{"compound": "cluster of 4 Cu atoms on α-cristobalite SiO2(101) terminated by 2.4 OSi(CH3)3 and 2.4 OH groups per square nanometer", "system": "unreacted with the surface", "method": "r2SCAN+rVV10", "remark": "this method missed its lab check; may include a change of the surface itself; an atom lies within the surface; the flat form isn't level", "energy of the heaped or upright form less the flat-lying form [eV]": -0.26}
{"compound": "loss of one H atom from adsorbed CH2OH to the surface, forming HCHO* and H*, on Si-terminated WSi2(112) in the tetragonal phase", "method": "optB88-vdW//rev-vdW-DF2", "remark": "not checked against measurements", "reaction energy with each species adsorbed separately [eV]": -0.76}
{"compound": "dissociative ionization of gaseous FeS by electron impact to give Fe + S⁺ + 2 e⁻", "method": "ωB97M-V//ωB97X-D3(BJ)", "remark": "not checked against measurements", "Eth (thermochemical, 0 K) [eV]": 13.40}
{"compound": "δ-Pd2Al3", "system": "(10-11)-oriented single crystal, current direction [-12-10], completely diffuse boundary scattering at the surfaces", "method": "r2SCAN + a Boltzmann size-effect model", "remark": "not checked against measurements; its bulk resistivity comes from a calculation that missed its lab check", "electrical resistivity as a 5 nm thin film at 295 K [μΩ-cm]": 17.1, "electrical resistivity as a 10 nm thin film at 295 K [μΩ-cm]": 11.8, "electrical resistivity as a 20 nm thin film at 295 K [μΩ-cm]": 8.84}
{"compound": "indium gallium oxide (amorphous, 3 In per 1 Ga)", "system": "O atom (of a hydroxyl; neighbours In at 2.20 Å (which has 6 O), In at 2.27 Å (6 O), In at 2.37 Å (5 O); H at 0.977 Å; 0.98 Å from the defect) at interstitial H (charge +1; as a hydroxyl; nearest metals In at 2.5 Å, In at 2.7 Å, In at 2.7 Å, In at 2.9 Å and In at 3.2 Å), smeared by 1 eV, energy axis anchored to the peak position measured for ZnO", "method": "r2SCAN with half a core hole", "remark": "such values missed their lab check; a learned potential made the glass", "O K-edge XANES onset energy at σ = 0.25 Mb [eV]": 533.36, "O K-edge XAS centroid (528–548 eV) [eV]": 539.78, "O K-edge NEXAFS peak position (1st of 3) [eV]": 538.2, "energy position of oxygen K-edge XANES peak 2 of 3 [eV]": 540.6, "position of the 3rd of 3 oxygen K-edge X-ray absorption peaks [eV]": 545.9}
{"compound": "Mo(100) + 20.2 F/nm² (adsorbed on the bare surface)", "system": "removal of one surface atom as MoF6(g), cell area 0.79 nm²", "method": "RPBE//r2SCAN+rVV10", "remark": "not checked against measurements; a rebuilt layer, which a real surface needn't reach; an upper bound; r2SCAN+rVV10's magnetism here may be an artefact", "lowest removal energy found among the sites, with any ligands supplied by the surface [eV]": 0.22}
{"compound": "gaseous SbOBr3⁻", "system": "doublet, anion of: tribromooxoantimony", "method": "ωB97X-D3(BJ)", "zero-point energy [eV]": 0.118, "harmonic frequency of the softest vibrational mode [cm^-1]": 20, "largest harmonic wavenumber [cm^-1]": 851}
{"compound": "w-CoO(0001) with a bridging OH density of 5.7 × 10¹⁴ cm⁻² (Co native oxide model)", "system": "reaction RuCp2 → Ru(C5H5)* + C5H5* (RuCp2 = bis(cyclopentadienyl)ruthenium), supercell area of 1.40 nm²", "method": "HSE06-D3(BJ)//r2SCAN+rVV10", "remark": "not checked against measurements", "reaction energy from the separated reactants to the adsorbed products [eV]": 0.73}